First-principles data

Crystal	Method	Remark	Adatom hop rate per path along the second-easiest diffusion direction at 25 °C [s⁻¹]	Adatom hop rate per path along the second-easiest diffusion direction at 100 °C [s⁻¹]	Adatom hop rate per path along the second-easiest diffusion direction at 250 °C [s⁻¹]	Adatom hop rate per path along the second-easiest diffusion direction at 400 °C [s⁻¹]
Fe adatom on Cu(110)	transition-state theory on RPBE with r2SCAN+rVV10's prefactor	the same calculation in r2SCAN+rVV10 missed its lab check on barriers; the adatom is metastable, as it's lower once it enters or rearranges the surface	2.5e-10	7.7e-06	1.0	690